Calculated properties

compound; symmetry; case; theory; result; measured
rock-salt sodium bromide; Fm-3m; (110) biaxial strain, ε = -1%; r²SCAN; "ρ_calc 3.319 g cm⁻³; mean nearest-neighbor separation 2.936 angstrom; minimum first-shell distance around Br 2.936 angstrom; first-shell Br bond distance (max.) 2.961 angstrom; out-of-plane strain normal to (110) 0.648 %"; unstrained NaBr (Fm-3m): density 3.2 g/cm³ (single crystal, 293 K)
ordered Hf0.5Ti0.5N; P4/mmm; SL with (m, n) = (1, 1); GGA-PBEsol; "ρ_calc 10.08 g cm⁻³; mean nearest-neighbor separation 2.187 angstrom; a-axis lattice constant 3.095 angstrom; c-axis lattice parameter 4.375 angstrom; Hf–neighbour distance averaged over the 6 closest atoms 2.188 angstrom; Ti–neighbour distance averaged over the 6 closest atoms 2.188 angstrom"; -